DFT results

MoCo4Al5 (space group P4/mmm), +2.4% biaxial strain in the (001) plane
functional: r²SCAN
volume: 12 Å³/atom

C₇H₈N₄Te (space group P2₁)
functional: HSE06+D3(BJ)
remark: doubtful
mean electron mass: 4.12 m_e

Sc₂RuBi₃O₉ (space group P3̄m1)
functional: PBEsol
net moment: 0.1 μB/atom

CoMoGe (space group Pnma), at 4 GPa
functional: r²SCAN
calculated band gap: 0.0 eV

C18H4Cl4P4S4 (space group P-1)
functional: MACE-MPA-0+D3(BJ) (machine-learned potential)
energy of formation: 0.1 eV/atom

InPt₂ (space group P6₃/mmc), -1% biaxial strain in the (0001) plane
functional: HSE06
volume: 17 Å³/atom

InAgAuCu (space group F4̄3m)
functional: r²SCAN
density of states within about 0.2 eV of the Fermi level: 0.253 states/eV per atom
mean Fermi velocity: 13.94 10⁵ m/s

AuPF₆ (space group Fm3̄m), on the lattice of AuAsF6
functional: r²SCAN
mean distance to the nearest neighbour: 1.744 Å
mean distance from the P site to its 6 nearest neighbours: 1.624 Å